DFT results

Within GFN1-xTB (tight binding), Ag₆LiNaI₈ [F4̄3m] is found to have a bulk modulus of 35 GPa.
Cu₂Ni₅Co [Pm] was studied in PET-OMat-S (machine-learned potential), where its bulk modulus equals 187 GPa.
Cu was studied in GGA-PBEsol, where its bulk modulus equals 166 GPa. Experiment gives it a bulk modulus of 137 GPa (fcc, 298 K).
Within GGA-PBEsol, Na3Sb [Immm] is found to have a bulk modulus of 23 GPa.